Simulation summary

Compound & Space group & System & Theory & Remark & Result \\
\hline
(100)-oriented VMo$_{4}$ surface & C2/m, no. 12 & 18.9 Å thick & PBEsol & - & γ$_{surf}$ 3.24 J/m2 \\
(10$\bar{1}$0)-oriented ZrRhGa surface & P$\bar{6}$2m, no. 189 & 18.7 Å thick & r2SCAN & - & mean nearest-neighbour distance 2.642 angstrom; vertical distance between the film's topmost and bottommost nuclei 16.98 angstrom; closest atom–atom distance 2.572 angstrom \\
(110)-oriented Hf$_{3}$RhCo$_{2}$ surface & P4/mmm, no. 123 & 8.9 Å thick & r2SCAN & - & electron work function 4.04 eV \\
Fe6Ge2P & P-62m & (10-10) surface, 16.4 Å film & r2SCAN & - & electron work function 4.56 eV \\
Ca$_{3}$MgPd$_{8}$ & Cm, no. 8 & neutral V$_\text{Pd}$ (site 4 of 4), 36-atom supercell, referenced to the pure elements & PBEsol & - & energy of formation 1.79 eV \\
Ga$_{2}$SeS & Pm, no. 6 & two-dimensional (2D) nanosheet, 1-layer & PBEsol+D3(BJ) & - & harmonic average of the effective mass of holes over crystal directions 2.948 m_0 \\
CoPd5 & R32 & - & optB88-vdW & - & N(E) within ~0.4 eV of E$_{F}$ 1.426 states/eV per atom; spin polarization near E$_{F}$ -48.76 %; maximum local spin moment 2.107 Bohr magnetons \\
PdAg & P$\bar{6}$m2, no. 187 & - & BLYP & - & N(E) within ~0.2 eV of E$_{F}$ 0.472 states/eV per atom; Fermi-surface average of v$_{F}$ 6.430 10⁵ m/s \\
moganite (SiO2) & C2/c & Zn substituting for Si (site 2 of 2), 1 in 18 & PBEsol+D3(BJ)+U & - & total magnetic moment per cell 2 Bohr magnetons; maximum local spin moment 0.355 Bohr magnetons \\
Zn$_{6}$S$_{5}$Se & C2, no. 5 & neutral Se$_\text{i}$, 36-atom simulation cell & HSE06 & - & maximum host-atom displacement Δr$_{max}$ 1.117 angstrom \\
PbCdSn$_{2}$Se$_{4}$ & Pmmm, no. 47 & - & PBEsol & - & G$_{H}$ 26.93 GPa; VRH-averaged elastic modulus E 69.98 GPa; Poisson's ratio ν$_{H}$ in the Hill approximation 0.299; aggregate compressional wave velocity V$_{P}$ 3.659 km s⁻¹; polycrystalline transverse sound velocity 1.959 km s⁻¹; Θ$_{D}$ (elastic) 220.4 K \\
K$_{5}$AuP$_{2}$ & R$\bar{3}$m, no. 166 & - & PBEsol & doubtful & harmonic average of the effective mass of holes over crystal directions 2.197 m_0 \\
PtSeTe & P$\bar{3}$m1, no. 164 & Bi$_\text{Te}$, doped with 12.5% bismuth & r2SCAN & - & N(E) within ~0.4 eV of E$_{F}$ 0.271 states/eV per atom \\
MgSn$_{3}$O$_{4}$ & I4mm, no. 107 & - & LDA & doubtful: differences from other cells or methods may come from unequal k-meshes, smearings or other settings & harmonic average of the effective mass of holes over crystal directions 0.895 m_0 \\
CaPt2AlGe & P4/nmm & (100) surface, 4.1 Å film & PBEsol & doubtful & N(E) within ~0.2 eV of E$_{F}$ 0.446 states/eV per atom \\
Ti$_{3}$CAsN & P$\bar{3}$m1, no. 164 & neutral V$_\text{Ti}$ (next to 3 C), 48-atom simulation cell & r2SCAN & - & mean outward displacement of first-shell atoms from the defect site 0.086 angstrom; maximum host-atom displacement Δr$_{max}$ 0.086 angstrom \\
ScTaFe$_{4}$ & F$\bar{4}$3m, no. 216 & neutral Ta$_\text{Sc}$, 24-atom simulation cell & r2SCAN+rVV10 & - & N(E) within ~0.4 eV of E$_{F}$ 0.626 states/eV per atom; spin polarization near E$_{F}$ 9.80 %; total magnetic moment per cell 29.72 Bohr magnetons; maximum local spin moment 2.424 Bohr magnetons \\
NiMn2O4 & Imma & neutral O vacancy (next to 3 Mn and 1 Ni), 28-atom cell & BLYP & - & total magnetic moment per cell 2 Bohr magnetons; maximum local spin moment 4.193 Bohr magnetons \\
Ga$_{5}$AlP$_{5}$As & P1, no. 1 & O$_\text{P}$ (site 4 of 5), 1 in every 10 substituted & r2SCAN & - & a 3.820 angstrom; length of lattice vector b 6.874 angstrom; c-axis lattice parameter 10.07 angstrom; average distance from the dopant site to its 4 nearest neighbors 2.220 angstrom; per-atom volume change ΔV/V$_{0}$ -2.106 % \\
SrNi$_{2}$ZnF$_{8}$ & Cmmm, no. 65 & H$_\text{F}$ (next to 2 Ni and 1 Zn), 1 in every 32 substituted & PBEsol & - & substitution energy E$_{sub}$ 3.71 eV \\
MoSi2-type Cr$_{2}$Al & - & Rh$_\text{Cr}$, 1 in every 18 substituted & HSE06 & doubtful: it includes the strain energy of another functional's geometry & substitution energy E$_{sub}$ -2.20 eV \\
Zr4NiGe & I422 & neutral Ge vacancy, 24-atom cell, from the pure elements & r2SCAN+SOC & doubtful: it includes the strain energy of another functional's geometry & energy of formation 3.55 eV \\
LaYCu2O4 & P-3m1 & (11-20) surface, 7.3 Å film & PBEsol & - & ionisation energy 3.79 eV \\
HgZn$_{2}$Se$_{3}$ & P3m1, no. 156 & In$_\text{Zn}$ (site 4 of 4), 1 in every 12 substituted & LDA & doubtful: it includes the strain energy of another functional's geometry & substitution energy E$_{sub}$ 0.77 eV \\
Ba$_{2}$Rh$_{3}$PdSb$_{4}$ & C222, no. 21 & As$_\text{Sb}$ (site 2 of 3), 1 in every 12 substituted & PBEsol & - & N(E) within ~0.4 eV of E$_{F}$ 0.642 states/eV per atom \\
Hf$_{3}$PtSe$_{8}$ & C2/m, no. 12 & two-dimensional (2D) nanosheet, N = 2 layers & HISS & - & calculated energy band gap 1.42 eV \\
Sc$_{4}$In$_{2}$O & I4/mmm, no. 139 & - & SevenNet-0 (machine-learned potential) & doubtful: it relaxed to a cell whose proportions differ from the given one's by over 8% & elastic stiffness coefficient c$_{44}$ 0.72 GPa; Poisson's ratio ν$_{H}$ in the Hill approximation 0.429; aggregate compressional wave velocity V$_{P}$ 4.445 km s⁻¹; polycrystalline transverse sound velocity 1.566 km s⁻¹; Θ$_{D}$ (elastic) 191.3 K \\
CsSrBiBr$_{6}$ & P312, no. 149 & - & PBEsol & - & a 7.646 angstrom; c-axis lattice parameter 7.765 angstrom; density 3.839 g/cm³; mean nearest-neighbour distance 2.962 angstrom; closest atom–atom distance 2.862 angstrom \\
FePt$_{3}$Ni$_{12}$ & Fmmm, no. 69 & Mn$_\text{Ni}$ (next to 8 Ni and 4 Pt), 1 in every 24 substituted & r2SCAN & - & substitution energy E$_{sub}$ -0.78 eV \\
Sc$_{4}$Al$_{3}$N$_{7}$ & Cm, no. 8 & C$_\text{N}$ (site 4 of 7), 1 in every 21 substituted & PBEsol & - & substitution energy E$_{sub}$ 4.20 eV \\
(100)-oriented LaZnAl surface & Pnma, no. 62 & 11.5 Å thick & HSE06 & doubtful: it includes the strain energy of another functional's geometry & γ$_{surf}$ 1.28 J/m2 \\
Sr$_{3}$Ag$_{2}$In$_{9}$ & C2/m, no. 12 & neutral In$_\text{i}$, 28-atom simulation cell & HSE06 & - & N(E) within ~0.4 eV of E$_{F}$ 0.287 states/eV per atom \\